Simulation summary

CuTaS3 in Pnma
functional: HSE06
formation enthalpy: -0.89 eV atom⁻¹